Calculated properties

- O interstitial near the amorphous HfO2/amorphous In2O3 interface, 1.0 Å into the amorphous In2O3 from interface 1, bonded to 1 Hf + 2 In at charge +2, bonded to 2 Hf + 2 In at charge -2, Fermi level at the VBM of amorphous In2O3, against O2 molecules: HISS (remark: one site in one model; the defect moves or rebonds away from this site; not converged with the cell's size; not checked against measurements) formation energy (charge 0) 0.58 eV
- amorphous In-Ga mixed oxide with a molar In-to-Ga ratio of 2:1, In atom (bonded to 6 O and 1 H; to 6 O without the defect; 2.43 Å from the defect) at an O vacancy holding one H (charge -1; as H on metal; the missing O was bonded to 2 In and 1 Ga; nearest metals In at 1.6 Å, Ga at 1.8 Å, In at 2.2 Å, In at 3.5 Å and In at 3.5 Å): HSE06 on r2SCAN geometries (remark: such values missed their lab check, which had only other elements; a learned potential made the glass; it may ionize in a larger cell; metals trap two of the electrons, and in HSE06 such forms are almost never as stable as charge +1; the sign means little, as η is near 1) quadrupole coupling C_Q of ¹¹⁵In -256 MHz
- Zn_3 cluster on Ru(0001) with a 1/4 ML (2×2) O overlayer in hcp hollow sites, lowest-energy non-flat-lying structure: r2SCAN+rVV10 (remark: the slab's magnetism may be an artefact) shortest Zn-Zn distance within the cluster 2.39 Å, shortest distance to a surface Ru atom 2.55 Å, net Bader charge on the cluster 0.49 e, net Hirshfeld spin moment on the cluster 0.0 μB, adhesion energy against the free cluster frozen in this shape (positive if bound) 2.69 eV
- Si(100)-(2×1) with one NH2–H pair on every dimer, NH2 all on the same side of the row, recoil ejection of H from the surface, H atom 0.89 Å below the topmost atom, with 1 H-Si bond to the surface, recoil along the outward surface normal, 1.18 nm² cell, 0 K: r2SCAN molecular dynamics (remark: this method missed its lab check on differences between elements' cohesive energies) threshold recoil energy 3.59 eV, ratio of the threshold recoil energy to the frozen-atom removal energy 1.03
- aqueous [Ce(CH3O3S)(H2O)8]²⁺, tricapped trigonal prismatic, doublet, ligand bound by 1 sulfuryl O; ligand, in any protonation state: methanesulfonate: B3LYP-D4/C-PCM with 12 explicit outer waters mean bond length from Ce to the ligand's sulfuryl O 2.663 Å, mean bond length from Ce to water 2.603 Å, number of hydrogen bonds donated to the outer waters 13, number of hydrogen bonds accepted from the outer waters 6
- zinc-blende boron nitride, boron vacancy next to a carbon-on-boron substitution (V_B–C_B), charge +1, spin 3/2, about Cs symmetry, nucleus: B with 4 N at 1.53 to 1.57 Å, 3.08 Å from the atom with the most spin, mean of 2 alike: hybrid DFT (HSE06) (remark: in a test radical the isotropic part was over 25% off the all-electron value) isotropic ¹¹B hyperfine coupling a -6.25 MHz, axial ¹¹B hyperfine coupling b (A∥ = a + 2b) 1.05 MHz
- molybdenum mononitride (Pnma), interstitial lithium (Li_i): optB86b-vdW on r2SCAN geometries (remark: not checked against measurements; the perfect host can distort, which makes this less sure) solution energy (against bulk Li) 2.55 eV
- interstitial P in amorphous Cu50Ta50, inserted into the largest voids, then relaxed, average over sites: DFT (r2SCAN) (remark: a learned potential made the glass) Bader charge of P (at rest) -1.11 e, Bader volume of P (at rest) 15.6 Å³, magnetic moment of P (at rest) 0 μB, distance from P to its nearest atom (at rest) 2.20 Å
- rutile magnesium fluoride (P42/mnm), interstitial tungsten (W_i): DFT (r2SCAN) Bader charge of the W atom (defect charge +5) 3.15 e, Bader charge of the W atom (defect charge +4) 2.69 e, Bader charge of the W atom (defect charge +3) 2.16 e, Bader charge of the W atom (defect charge +2) 1.44 e, Bader charge of the W atom (defect charge +1) 0.80 e, Bader charge of the W atom (defect charge 0) 0.16 e
- H_i in a-In-W-O (In:W = 5:1), structure 4, 165 atoms per cell: DFT (r2SCAN) (remark: a learned potential made the glass; not checked against measurements) mean energy over all O sites, relative to the most stable form found (charge +1) 0.87 eV, standard deviation of the energy over all O sites (charge +1) 0.37 eV
- zinc-blende CdTe (F-43m), Ru on Cd's site, net spin 1 μB at charge +1 and 2 μB at charge 0, in a metastable form at charge 0: DD-r2SCAN (remark: a lower electronic state was found; such values missed their lab check) vertical emission energy if radiative (electron capture at charge +1) 0.84 eV, vertical photoionization energy (electron release from charge 0) 1.42 eV, vertical emission energy if radiative (hole capture at charge 0) 0.38 eV, vertical photoionization energy (hole release from charge +1) 0.96 eV
- gaseous YCp2Br, name: bromobis(cyclopentadienyl)yttrium: ωB97M-V without VV10//ωB97X-D3(BJ) dipole moment 3.81 D